We ran r²SCAN on a random alloy of Nb1.75Bi0.25O5 [C2/c] and found that its mixing energy is 2.0 meV atom⁻¹, its regular-solution interaction parameter is 0.064 eV per shared site, its mass density is 5.72 g/cm^3 and its excess volume relative to Vegard's law is 0.0 %. We ran r²SCAN on EuC₂(001) surface [I4/mmm, tetragonal] (C termination above Eu) and found that its E_surf is 0.76 J m-2. We ran HSE on the (100) surface of Mg2B24C [P-4n2] (ending in Mg2C over 2 B, from the bulk band edges) and found that its IP is 4.88 eV. When Ba vacancy in BaSi4O9 [P321] is calculated with r²SCAN with HSE06 band edges (remark: further charges may be stable), the photoluminescence linewidth at 300 K for recombination of a conduction-band electron with the defect in charge state -1 is 0.89 eV. We ran r²SCAN with HSE06 band edges on V_Ga in defect chalcopyrite ZnGa₂Se₄ (site 2b at 0 0 0.5) (remark: further charges may be stable) and found that its triple acceptor level (2-/3-) above Ev is 1.85 eV and its triple acceptor level (2-/3-) below Ec is 0.67 eV. We ran r²SCAN with HSE06 band edges on N on O's site in spinel ZnIn2O4 [Fd-3m] and found that its full width at half maximum of the emission band at 300 K for hole capture at charge -1 is 0.47 eV. When LaNiPdSi₂(001) surface [I4̄m2, tetragonal] (a half-occupied layer of La termination above Si) is calculated with r²SCAN, the average surface energy is 1.51 J m-2 and the directionally averaged mean tensile surface stress f is 1.4 N/m. We ran r²SCAN with HSE06 band edges on V_O in NASICON-type RbSn₂(PO₄)₃ (site 18f at 0.03 0.83 0.1) and found that its unpaired electron count at charge +2 is 0.00, its unpaired electron count at charge 0 is 0.00, its unpaired electron count at charge -1 is 1 and its unpaired electron count at charge -2 is 0.00. When the (011) surface of UO2(IO3)2 [P21/c] (ending in I over O) is calculated with r²SCAN, the calculated surface band gap is 2.03 eV. When NaCl-type LuSe(110) surface (LuSe termination above LuSe) is calculated with r²SCAN, the E_surf is 0.90 J m-2. When the (100) surface of UPd2Ga [Pnma] (ending in U over Ga) is calculated with r²SCAN, the outward displacement of the outermost U atoms relative to the slab centre is -0.24 angstrom. We ran r²SCAN with HSE06 band edges on Li_Ca in SrCa₅S₆ [C2/m, monoclinic] (site 4g at 0 0.33 0) and found that its unpaired electron count at charge +1 is 0.00, its unpaired electron count at charge 0 is 1 and its unpaired electron count at charge -1 is 0.00. We ran r²SCAN+rVV10 with HSE06 band edges on V_Cd in CdAlSbTe [R3m, rhombohedral] (remark: further charges may be stable) and found that its unpaired electron count at charge -1 is 1 and its unpaired electron count at charge -2 is 0.00. When the (11-1) surface of LiSr2Al(CN2)4 [C2/c] (ending in 2 Sr over N, from the bulk band edges) is calculated with HSE, the electron affinity is 0.77 eV. When In_Ge in alpha-GeTe is calculated with r²SCAN+rVV10 with HSE06 band edges (remark: further charges may be stable), the acceptor ionization energy (0/-) is 0.09 eV and the acceptor level (0/-) below Ec is 0.63 eV. We ran r²SCAN with HSE06 band edges on Zr_Y in yttrium aluminum garnet (Y₃Al₅O₁₂) (in the growth that favours it most) and found that its formation energy (EF = Eg/2) is -1.06 eV.